First-principles data

[r2SCAN with HSE06 band edges] orthorhombic Ba2Ge (Pnma), V_Ge center, growth conditions giving the lowest defect formation energy (remark: further charges may be stable): formation energy with Fermi level at valence band top (charge +2) = -0.20 eV, formation energy with Fermi level at valence band top (charge +1) = 0.10 eV, formation energy with Fermi level at valence band top (charge 0) = 0.41 eV
[r2SCAN with HSE06 band edges] tetragonal BeLiP (P4/nmm), Mg_Li center, growth conditions giving the lowest defect formation energy: formation energy with Fermi level at valence band top (charge +1) = -0.30 eV, formation energy with Fermi level at valence band top (charge 0) = 1.44 eV
[r2SCAN+rVV10 with HSE06 band edges] rhombohedral Al4CdSb4S (R3m), Sb_S center, growth conditions giving the lowest defect formation energy: formation energy with Fermi level at valence band top (charge 0) = 0.77 eV, formation energy with Fermi level at valence band top (charge -1) = 0.82 eV
[r2SCAN with HSE06 band edges] monoclinic Ir3Si5 (P2_1/c), C_Si center, Wyckoff position 4e (0.45, 0.22, 0.31), at the chemical potential limit most favorable to the defect (remark: further charges may be stable): formation energy with Fermi level at valence band top (charge 0) = 3.50 eV, formation energy with Fermi level at valence band top (charge -2) = 6.16 eV
[r2SCAN with HSE06 band edges] tetragonal KNa2O2H (I4mm), V_Na center, growth conditions giving the lowest defect formation energy (remark: further charges may be stable): formation energy with Fermi level at valence band top (charge 0) = 0.41 eV, formation energy with Fermi level at valence band top (charge -1) = 1.86 eV
[r2SCAN+rVV10 with HSE06 band edges] tetragonal CdMgTe2 (P-4m2), Cd_Mg center, growth conditions giving the lowest defect formation energy: formation energy with Fermi level at valence band top (charge +2) = 0.81 eV, formation energy with Fermi level at valence band top (charge 0) = 0.01 eV
[r2SCAN+rVV10 with HSE06 band edges] monoclinic CdAg2SiSe3S (Cm), V_Se center, at (0.67, 0, 0.24) on Wyckoff site 2a, growth optimized to form this defect: formation energy with Fermi level at valence band top (charge +2) = 1.33 eV, formation energy with Fermi level at valence band top (charge +1) = 1.85 eV, formation energy with Fermi level at valence band top (charge 0) = 1.73 eV, formation energy with Fermi level at valence band top (charge -1) = 2.88 eV, formation energy with Fermi level at valence band top (charge -2) = 4.33 eV
[r2SCAN with HSE06 band edges] monoclinic zinc metasilicate pyroxene, V_Zn center, Wyckoff position 4e (0, 0.77, 0.25), at the chemical potential limit most favorable to the defect: formation energy with Fermi level at valence band top (charge +2) = 2.31 eV, formation energy with Fermi level at valence band top (charge +1) = 3.77 eV, formation energy with Fermi level at valence band top (charge 0) = 4.88 eV, formation energy with Fermi level at valence band top (charge -1) = 5.08 eV, formation energy with Fermi level at valence band top (charge -2) = 7.37 eV